DFT results

At the PET-OMat-S (machine-learned potential) level, AuCu₂I₃ in P3m1, No. 156 (+2.4% [112̄0] uniaxial strain, lateral dimensions fixed) shows an energy relative to the unstrained cell of 2.581 meV/atom and a uniaxial stress, positive in tension of 1.109 GPa.
At the SevenNet-0+D3(BJ) (machine-learned potential) level, MgCdZn2O4 in P3m1 (+1.5% uniaxial strain along [11-20]) shows an energy relative to the unstrained cell of 0.806 meV/atom and a uniaxial stress, positive in tension of 1.305 GPa.
At the PET-OMat-S (machine-learned potential) level, Sn₂Ge₅Si in P3m1, No. 156 (+0.75% uniaxial strain parallel to [0001]) shows an energy relative to the unstrained cell of 0.499 meV/atom and a uniaxial stress, positive in tension of 0.790 GPa.
At the PET-OMat-S (machine-learned potential) level, Hg3SSeTe in P3m1 (-0.8% biaxial strain in the (0001) plane) shows an energy relative to the unstrained cell of 0.944 meV/atom and a mean in-plane stress, positive in tension of -0.578 GPa.
At the PET-MAD-S 1.6 (machine-learned potential) level, HfTiO4 in C2/m (+4.5% shear strain between [010] and [001]) shows an energy relative to the unstrained cell of 3.443 meV/atom and a shear stress of 1.981 GPa.
At the MACE-MPA-0 (machine-learned potential) level, tungsten diphosphide in Cmc2₁, No. 36 (sheared by +3.38% between the [100] and [010] axes) shows an energy relative to the unstrained cell of 5.742 meV/atom and a shear stress of 3.727 GPa.
According to PET-OMAD-S (machine-learned potential), LiMg₂Pt in Fm3̄m, No. 225 ((111)-plane biaxial strain: +2%, cell clamped out of plane) has an energy relative to the unstrained cell of 6.802 meV/atom and a mean in-plane stress, positive in tension of 3.252 GPa.
At the CHGNet 0.3.0 (machine-learned potential) level, GeSi₃C₆ in Cm, No. 8 ((010)-plane biaxial strain: +2.4%, cell clamped out of plane) (remark: doubtful: it relaxed to a cell whose proportions differ from the given one's by over 8%) shows an energy relative to the unstrained cell of 21.06 meV/atom and a mean in-plane stress, positive in tension of 13.97 GPa.
At the PET-OMat-S (machine-learned potential) level, NiPdRh4S8 in F-43m (-2.4% biaxial strain in the (001) plane) shows an energy relative to the unstrained cell of 9.415 meV/atom and a mean in-plane stress, positive in tension of -4.247 GPa.
According to PET-OMat-S (machine-learned potential), HfZr₃CN₃ in R3m, No. 160 (+1% uniaxial strain parallel to [11̄00]) has an energy relative to the unstrained cell of 1.232 meV/atom and a uniaxial stress, positive in tension of 3.266 GPa.
At the MACE-MPA-0 (machine-learned potential) level, Ta₃PtSi₄ in Pm, No. 6 (-1% (001) biaxial strain) (remark: doubtful: it relaxed to a cell whose proportions differ from the given one's by over 8%) shows an energy relative to the unstrained cell of 1.462 meV/atom and a mean in-plane stress, positive in tension of -1.605 GPa.
At the PBE level, InGaPAs in R3m, No. 160 (-0.75% (0001) biaxial strain) shows an energy relative to the unstrained cell of 1.265 meV/atom and a mean in-plane stress, positive in tension of -1.025 GPa.
According to SevenNet-l3i5 (machine-learned potential), Ga₄AlAs₃Sb₂ in Cm, No. 8 (-0.8% (001) biaxial strain) has an energy relative to the unstrained cell of 0.898 meV/atom and a mean in-plane stress, positive in tension of -0.699 GPa.
At the r2SCAN level, sodium ferrite in C2/m, No. 12 (-2% uniaxial strain parallel to [001]) (remark: doubtful) shows an energy relative to the unstrained cell of 2.656 meV/atom and a uniaxial stress, positive in tension of -4.158 GPa.
According to PET-MAD-S 1.6 (machine-learned potential), GeSiO₄ in P2₁/c, No. 14 (-2.4% (010) biaxial strain) has an energy relative to the unstrained cell of 15.59 meV/atom and a mean in-plane stress, positive in tension of -12.36 GPa.
At the CHGNet 0.3.0 (machine-learned potential) level, diplatinum silicide in I4/mmm, No. 139 (+3.6% [100] uniaxial strain, lateral dimensions fixed) (remark: doubtful) shows an energy relative to the unstrained cell of 13.19 meV/atom and a uniaxial stress, positive in tension of 7.266 GPa.